{"formula": "interstitial O in amorphous In-Ga-Zn-O with an In:Ga:Zn atomic ratio of 4:1:1", "xc": "HSE06 (relaxed in HSE06)", "remark": "a learned potential made the glass; not checked against measurements, and a related check on crystals missed", "standard deviation of the effective correlation energy (U) among sites [eV]": 0.33}